Crystal  Space group  Functional  Energy width ΔE of the hyperbolic window [eV]  Average interband ε₂ between 800 and 2500 nm
Ti₄SnP₂S  P6̄m2, #187  DFT-r2SCAN  0.00  36